{"formula": "hydroxylated monoclinic HfO2(-111) with 2.3 terminal and 2.3 bridging OH per nm², after adsorption of 3.1 HF per nm²", "case": "1.31 nm² supercell", "xc": "r²SCAN+rVV10", "broken backbonds per supercell": 0.0}